Simulation summary

Q: What does PBEsol give for a copper-for-iron substitution (next to 8 Fe) in D03 Fe3Ge (1-in-24 replacement)?
A: The energy of substitution is 0.71 eV.

Q: What does OFR2 give for a silver-for-mercury substitution (next to 1 Se and 3 Te) in Hg2Cd4Se3Te3 [P3m1] (1-in-6 replacement) (remark: doubtful: it includes the strain energy of another functional's geometry)?
A: The energy of substitution is 0.44 eV.

Task: estimate the PBEsol result for a manganese-for-titanium substitution (site 1 of 6) in Ti5O9 [P-1] (1-in-10 replacement) (remark: doubtful).
Answer: energy of substitution 3.09 eV

Task: estimate the optB88-vdW result for Pt substituting for Cu in CaCu2Si [P63/mmc] (1 in 16) (remark: doubtful: it includes the strain energy of another functional's geometry).
Answer: energy of substitution -1.14 eV